DFT results

PtPdNi2Ge4 (platinum palladium nickel germanide) (Pm, No. 6) | PET-OMat-S (machine-learned potential) | Voigt–Reuss–Hill shear modulus: 42.10 GPa | polycrystalline Young's modulus (Hill): 113.5 GPa | VRH Poisson's ratio: 0.348 | speed of sound (longitudinal, polycrystalline): 4.335 km/s | aggregate shear-wave velocity VS: 2.094 km/s | Debye temperature ΘD from the average sound velocity: 282.0 K
CdZnTe2 (cadmium zinc telluride) (P-4m2, No. 115), +2.4% equibiaxial strain in (110), other strain components zero | PBEsol | directionally averaged hole effective mass (harmonic mean): 0.133 m₀ | ΔE vs. the undeformed cell: 10.39 meV/atom | average of the two in-plane principal stresses (tension taken as positive): 2.127 GPa
intermetallic Fe5Co2Ni3 (P2/m, No. 10), uniaxial strain ε = +1% along [010] | MEAM (force field) | mean atomic volume: 11.5 Å³/atom
SiGeO4 (Cmmm, No. 65) | PBEsol (remark: without LO-TO splitting) | ω_max(Γ): 871 cm⁻¹